Calculated properties

## Ca2Mg3In [R-3m]
r2SCAN meta-GGA results
In 5s PDOS per atom integrated over occupied states: 1.7
centre of gravity of the occupied In 5s states with respect to the Fermi energy: -5.50 eV
In 5p PDOS per atom integrated over occupied states: 3.7
centre of gravity of the occupied In 5p states with respect to the Fermi energy: -2.03 eV

## ZrMnGa2 [P4/mmm]
r2SCAN meta-GGA results
Ga 4p PDOS per atom integrated over occupied states: 2.3
centre of gravity of the occupied Ga 4p states with respect to the Fermi energy: -3.22 eV

## Co3CuSb12 [R-3]
r2SCAN meta-GGA results
Co 3d PDOS per atom integrated over occupied states: 8.0
centre of gravity of the occupied Co 3d states with respect to the Fermi energy: -2.07 eV
Cu 3d PDOS per atom integrated over occupied states: 9.7
centre of gravity of the occupied Cu 3d states with respect to the Fermi energy: -4.00 eV
Sb 5s PDOS per atom integrated over occupied states: 1.7
centre of gravity of the occupied Sb 5s states with respect to the Fermi energy: -9.63 eV

## C6H3ClN2O4 [P212121]
r2SCAN+rVV10 results
N 2p PDOS per atom integrated over occupied states: 1.9
occupied N 2p band center relative to the valence band maximum: -7.72 eV
Cl 3p PDOS per atom integrated over occupied states: 5.0
occupied Cl 3p band center relative to the valence band maximum: -2.61 eV

## Ag2GaTe3 [Cc]
r2SCAN+rVV10 results
Ag 4d PDOS per atom integrated over occupied states: 9.8
centre of gravity of the occupied Ag 4d states with respect to the Fermi energy: -4.10 eV
Ga 4s PDOS per atom integrated over occupied states: 1.2
centre of gravity of the occupied Ga 4s states with respect to the Fermi energy: -7.09 eV
Ga 4p PDOS per atom integrated over occupied states: 1.9
Te 5s PDOS per atom integrated over occupied states: 1.7

## CsMgAsCl6 [P312]
r2SCAN+rVV10 results
Cs 5p PDOS per atom integrated over occupied states: 6.0
occupied Cs 5p band center relative to the valence band maximum: -6.60 eV
As 4s PDOS per atom integrated over occupied states: 2.0
occupied As 4s band center relative to the valence band maximum: -8.83 eV
As 4p PDOS per atom integrated over occupied states: 2.2
Cl 3p PDOS per atom integrated over occupied states: 5.5

## Ti4FeRu [Amm2]
r2SCAN meta-GGA results
Ti 3d PDOS per atom integrated over occupied states: 2.9
centre of gravity of the occupied Ti 3d states with respect to the Fermi energy: -1.75 eV
Fe 3d PDOS per atom integrated over occupied states: 6.9
centre of gravity of the occupied Fe 3d states with respect to the Fermi energy: -1.84 eV
Ru 4d PDOS per atom integrated over occupied states: 7.4
centre of gravity of the occupied Ru 4d states with respect to the Fermi energy: -2.92 eV

## Ta12W [R-3m]
r2SCAN meta-GGA results
Ta 5d PDOS per atom integrated over occupied states: 4.0
centre of gravity of the occupied Ta 5d states with respect to the Fermi energy: -1.82 eV
W 5d PDOS per atom integrated over occupied states: 5.0
centre of gravity of the occupied W 5d states with respect to the Fermi energy: -2.22 eV